First-principles data

barium silver silicide BaAg2Si2 (I4/mmm), biaxial ε_∥ = +2%, (110) plane by r2SCAN+SOC -> density of states within about 0.2 eV of the Fermi level 0.349 states/eV per atom, energy relative to the unstrained cell 6.960 meV/atom, mean in-plane stress, positive in tension 2.476 GPa
Nb3CoAl3Si2 (P-62m) by PBEsol+SOC -> density of states within about 0.2 eV of the Fermi level 0.463 states/eV per atom
W-Ru compound W2Ru (P4/mmm) by r2SCAN+SOC -> density of states within about 0.2 eV of the Fermi level 1.118 states/eV per atom
C2 La1 N1 Y2 (P-3m1) by DFT (LDA) -> density of states within about 0.2 eV of the Fermi level 1.130 states/eV per atom
Hg2 Se1 Sn2 Te3 (R3m) by r2SCAN+rVV10 -> density of states within about 0.2 eV of the Fermi level 0.371 states/eV per atom
ordered Zr0.5Ti0.5Te2 (C2/m), uniaxial [100] strain of +2.4%, laterally clamped by mBEEF -> density of states within about 0.2 eV of the Fermi level 0.310 states/eV per atom
C2 N2 Ta1 Ti3 (P3m1) by DFT-PBEsol -> density of states within about 0.2 eV of the Fermi level 0.361 states/eV per atom, shear modulus (Hill average) 167.7 GPa, Young's modulus (Hill average) 417.2 GPa, elastic constant C11 500.5 GPa, elastic constant C12 115.3 GPa, elastic constant C13 151.3 GPa
Cr-Ir compound Cr2Ir (Cmcm) by r2SCAN+rVV10+SOC -> density of states within about 0.2 eV of the Fermi level 1.033 states/eV per atom
LaZrNi2 (Amm2) by DFT-PBEsol -> density of states within about 0.2 eV of the Fermi level 0.829 states/eV per atom, mean Fermi velocity 3.186 10⁵ m/s, shear modulus (Hill average) 26.72 GPa, Young's modulus (Hill average) 72.62 GPa, Drude plasma energy (mean over directions) 3.915 eV, resistivity times mean free path, ρλ (mean over directions) 12.18 10⁻¹⁶ Ω m²
ordered Mg0.6Zn0.2Cd0.2 (Imm2), external pressure of 1.5 GPa by LAK -> density of states within about 0.2 eV of the Fermi level 0.264 states/eV per atom
calcium copper arsenide CaCu4As2 (R-3m), under +4.5% shear between [0001] and [1-100] by DFT-HSE06 -> density of states within about 0.2 eV of the Fermi level 0.108 states/eV per atom, energy relative to the unstrained cell 2.158 meV/atom, shear stress 0.994 GPa
La2Ni3Ga (P-6m2) by DFT-r2SCAN -> density of states within about 0.2 eV of the Fermi level 0.842 states/eV per atom, Drude plasma energy (mean over directions) 3.305 eV, Drude plasma energy (in the basal plane) 3.568 eV, Drude plasma energy (along c) 2.704 eV, resistivity times mean free path, ρλ (mean over directions) 16.42 10⁻¹⁶ Ω m², resistivity times mean free path, ρλ (in the basal plane) 13.48 10⁻¹⁶ Ω m²
ScTe (P-6m2) by DFT-HSE06 -> density of states within about 0.2 eV of the Fermi level 1.030 states/eV per atom, mean Fermi velocity 3.442 10⁵ m/s
Ge1 Pt3 Si2 (C222), in the unit cell of Pt3PdSi2 by DFT-PBEsol -> density of states within about 0.2 eV of the Fermi level 0.340 states/eV per atom, Drude plasma energy (mean over directions) 6.529 eV, resistivity times mean free path, ρλ (mean over directions) 10.08 10⁻¹⁶ Ω m²
titanium niobium boride Ti2NbB2 (P4/mbm), in the unit cell of Ti2VB2 by DFT-HSE06 -> density of states within about 0.2 eV of the Fermi level 0.587 states/eV per atom
tin titanium selenide SnTi2Se6 (C2/m) by DFT (LDA) (remark: doubtful) -> density of states within about 0.2 eV of the Fermi level 0.250 states/eV per atom
TiTa2Si6 (C222) by WC -> density of states within about 0.2 eV of the Fermi level 0.245 states/eV per atom
MgYIr2Ga2 (P-3m1), +2% biaxial strain in the (0001) plane by BLYP -> density of states within about 0.2 eV of the Fermi level 0.325 states/eV per atom
C1 Nb1 O1 Zr1 (P4/mmm) by DFT-PBEsol -> density of states within about 0.2 eV of the Fermi level 0.384 states/eV per atom, mean Fermi velocity 7.522 10⁵ m/s, shear modulus (Hill average) 137.8 GPa, Young's modulus (Hill average) 353.1 GPa, elastic constant C11 482.8 GPa, elastic constant C12 274.1 GPa
vanadium rhodium silicide V5RhSi2 (P-4m2), in the unit cell of V5RhGa2 by DFT (LDA) -> density of states within about 0.2 eV of the Fermi level 0.748 states/eV per atom
Ta8Ga (I4/mmm) by DFT-r2SCAN -> density of states within about 0.2 eV of the Fermi level 0.875 states/eV per atom
VTaGe4 (C2/m), at 20 GPa by r2SCAN+SOC -> density of states within about 0.2 eV of the Fermi level 0.289 states/eV per atom
Pt-In compound Pt7In (Fm-3m) by DFT-r2SCAN (remark: doubtful) -> density of states within about 0.2 eV of the Fermi level 1.044 states/eV per atom
potassium platinum phosphide KPt2P2 (I4/mmm) by DFT-r2SCAN -> density of states within about 0.2 eV of the Fermi level 0.401 states/eV per atom, Drude plasma energy (mean over directions) 5.378 eV, Drude plasma energy (in the basal plane) 6.543 eV, Drude plasma energy (along c) 1.078 eV, resistivity times mean free path, ρλ (mean over directions) 13.37 10⁻¹⁶ Ω m², resistivity times mean free path, ρλ (in the basal plane) 9.033 10⁻¹⁶ Ω m²